DFT results

PET-OMat-S (machine-learned potential) gives MnPt3Ni4 in P4/mmm (remark: not the ground state) a volume of 13.0 Å³ per atom. vdW-DF3-opt1 gives CdMoN2 in P6_3mc a volume of 11.9 Å³ per atom. HSE predicts that CuBC4N4 in P-43m (-2% biaxial strain in the (110) plane) has a volume of 15.9 Å³ per atom. GGA-PBEsol gives Pb4SrTe5 in R-3m (-0.8% biaxial strain in the (0001) plane) a volume of 33.8 Å³ per atom. SevenNet-0 (machine-learned potential) gives Ni2Mo in P6_3/mmc a volume of 12.1 Å³ per atom. PET-MAD-S 1.6 (machine-learned potential) predicts that NaFeAlH6 in P312 (under biaxial strain of +1.5% in the (0001) plane) has a volume of 9.1 Å³ per atom. HSE gives Mg2SnZnO4 in P2/m (8 GPa) a volume of 10.8 Å³ per atom. AM05 predicts that Sn5SiGe6 in P3m1 (-2% biaxial strain in the (0001) plane) has a volume of 26.9 Å³ per atom. GGA-PBEsol predicts that Pb3Cd2Se5 in R-3m (uniaxial strain ∥ [11-20]: +2%) has a volume of 26.0 Å³ per atom. GGA-PBEsol gives Cs2AuBi in Cmcm (under biaxial strain of -1.5% in the (100) plane) a volume of 41.4 Å³ per atom. LDA gives carbon disulphide in P4_2/mnm a volume of 22.8 Å³ per atom. PET-OMAD-S+D3(BJ) (machine-learned potential) predicts that Be2F3I in Cm has a volume of 18.3 Å³ per atom. PET-OMat-S (machine-learned potential) gives ZrIrCo in Imma (under biaxial strain of -0.5% in the (010) plane) a volume of 15.3 Å³ per atom. GGA-PBEsol gives Pb2Zn2SnSe5 in R3m a volume of 23.7 Å³ per atom. MACE-MPA-0 (machine-learned potential) predicts that Sc4SbS3 in Pmm2 has a volume of 20.2 Å³ per atom. HISS predicts that V6SnPb in Pm-3 has a volume of 14.9 Å³ per atom. r²SCAN gives NiVO4 in P2/c (at 4.5 GPa) a volume of 9.1 Å³ per atom. r²SCAN predicts that Co2Sn3Pb in Fmm2 has a volume of 18.7 Å³ per atom. MACE-MPA-0 (machine-learned potential) predicts that Co3Au3Ag2 in Pm has a volume of 15.8 Å³ per atom. HSE predicts that Ti3Mo4 in I4/mmm (under biaxial strain of -0.8% in the (001) plane) has a volume of 15.7 Å³ per atom. HSE gives CuIr7 in Fm-3m (-2% biaxial strain in the (001) plane) a volume of 13.5 Å³ per atom. HSE gives MoPtSi in Cmmm a volume of 14.5 Å³ per atom. GGA-PBEsol predicts that CaPdSn in P21/c has a volume of 23.3 Å³ per atom. SevenNet-0 (machine-learned potential) gives BaRuSbO6 in P312 a volume of 16.0 Å³ per atom.